DFT results

Task: estimate the RPBE result for a (100)-oriented surface of ullmannite-type PdSbSe.
Answer: surface energy σ 0.27 J/m²

Task: estimate the r²SCAN result for a (110)-oriented surface of τ-Ti<sub>3</sub>Ni<sub>20</sub>B<sub>6</sub> (no spin).
Answer: surface energy σ 2.71 J/m²

Task: estimate the r²SCAN+rVV10 result for a (010)-oriented surface of SrSnSe<sub>2</sub> (strontium tin selenide) [P2<sub>1</sub>/c].
Answer: surface energy σ 0.39 J/m²

Q: What does r²SCAN give for the (110) surface of LaZr3N5 [C2/m]?
A: The surface energy σ is 1.57 J/m².

Task: estimate the r²SCAN+U result for a (01-15)-oriented surface of BaLa<sub>2</sub>O<sub>4</sub> (barium lanthanum oxide) [R-3m].
Answer: surface energy σ 0.61 J/m²

Q: What does r²SCAN+rVV10 give for a (001)-oriented surface of Bi<sub>2</sub>O<sub>2</sub>Te [I4/mmm] (remark: may be polar)?
A: The surface energy σ is 1.17 J/m².

Task: estimate the r²SCAN result for a (101)-oriented surface of Pb<sub>16</sub>PtZr<sub>16</sub>O<sub>47</sub> (lead platinum zirconium oxide) [P1] (remark: perhaps lowered by a distortion).
Answer: surface energy σ 0.83 J/m²

Q: What does r²SCAN give for a (221)-oriented surface of LaSc<sub>8</sub>Mg<sub>23</sub> intermetallic [P4/mmm]?
A: The surface energy σ is 1.04 J/m².

Task: estimate the r²SCAN result for a (0001)-oriented surface of InAlO<sub>3</sub> (indium aluminum oxide) [R-3].
Answer: surface energy σ 1.37 J/m²

Task: estimate the r²SCAN+rVV10 result for a (010)-oriented surface of CdS<sub>2</sub> (cadmium sulfide) [Pbca].
Answer: surface energy σ 0.49 J/m²

Task: estimate the r²SCAN result for a (001)-oriented surface of BiSbO<sub>3</sub> [Pna2<sub>1</sub>] (remark: may be polar).
Answer: surface energy σ 0.29 J/m²

Q: What does r²SCAN give for the (001) surface of Be2GaVN4 [I-42m]?
A: The surface energy σ is 2.22 J/m².

Task: estimate the r²SCAN result for a (100)-oriented surface of antiperovskite Ca<sub>3</sub>SnO.
Answer: surface energy σ 1.09 J/m²

Q: What does r²SCAN+rVV10 give for a (211)-oriented surface of zinc-blende CdTe?
A: The surface energy σ is 0.50 J/m².

Task: estimate the r²SCAN+rVV10 result for a (001)-oriented surface of CsBa<sub>4</sub>Ge<sub>3</sub> (cesium barium germanide) [I4/mcm].
Answer: surface energy σ 0.57 J/m²

Task: estimate the r²SCAN+rVV10 result for a (101)-oriented surface of K<sub>2</sub>SeCl<sub>4</sub> [I4/mmm].
Answer: surface energy σ 0.17 J/m²